crystal	case	functional	remark	Gibbs energy of the second transition state relative to the separated reactants (H transfer, 25 °C) [kJ/mol]
Si-O hydrolysis step in acidic wet etching of SiO2 (modeled by the Si(OH)2F-OSiH3 cluster) with aqueous H3O⁺	extra explicit waters: 4, etchant: 1 M, mechanism: associative	ωB97M-V/C-PCM//B3LYP-D4	this method missed its lab check; in ωB97M-V/SMD it lies below a neighboring minimum, so is no barrier from that side; probably too high, as the hydronium must stay beside the bond	69.3